DFT results

Compound, Space group, Case, Method, Remark, Substitution energy E_sub [eV]
Y3ZnN, Pnma, "Ga-on-Zn substitution, substituted fraction x = 1/8", BEEF-vdW, doubtful: it includes the strain energy of another functional's geometry, -0.6
Ta2Ni2GeSi, Pmc21, "Ga-on-Si substitution, substituted fraction x = 1/4", r2SCAN+SOC, doubtful: it includes the strain energy of another functional's geometry, 1.1
CeIrIn5, P4/mmm, "Ga-on-In substitution (12-fold site), substituted fraction x = 1/20", r²SCAN, doubtful: it includes the strain energy of another functional's geometry, 0.2
kyanite (Al2SiO5), -, "Pt-on-Al substitution (site 4 of 4), substituted fraction x = 1/8", PBEsol, -, 8.5
Sc3Cu3SiGe2, P31m, "Zn substituting for Cu, 1 in 9", mBEEF, doubtful: it includes the strain energy of another functional's geometry, 0.3
In2SbBi, P-4m2, "Mg substituting for In, 1 in 16", LDA, doubtful: it includes the strain energy of another functional's geometry, -0.1
MgMoN2, P63/mmc, "vanadium-on-Mg substitution, substituted fraction x = 1/8", HSE06, -, 0.4
PtPd2Ni5Si4, Pm, "As substituting for Si (next to 5 Ni, 2 Pd and 2 Pt), 1 in 8", optB86b-vdW, doubtful: it includes the strain energy of another functional's geometry, 1.1
wolframite-type InTaO4, -, "Re-on-Ta substitution, substituted fraction x = 1/4", PET-OMat-S+D3(BJ) (machine-learned potential), -, 5.9
Pb6Se5Te, Pmmm, "S-on-Se substitution (site 2 of 3), substituted fraction x = 1/20", PBEsol, -, 0.0
cubic PdSe2, -, "Bi-on-Pd substitution, substituted fraction x = 1/8", r2SCAN+SOC, -, 1.1
Co3Si, P63/mmc, "As substituting for Co, 1 in 18", PBEsol, -, 0.6
SrHfO3, Cmcm, "Ag substituting for Sr (4-fold site), 1 in 8", PBEsol, -, 7.4
Cd2SnS2Se, P3m1, "Cl-on-Se substitution, substituted fraction x = 1/4", HSE06, doubtful: it includes the strain energy of another functional's geometry, 0.2
Ti2Si2MoC5, R3m, "Ga-on-Si substitution (site 2 of 2), substituted fraction x = 1/8", PBEsol, -, 1.3
Pt5SnSb, P4/mmm, "Bi-on-Sb substitution, substituted fraction x = 1/4", HSE06, doubtful: it includes the strain energy of another functional's geometry, 1.1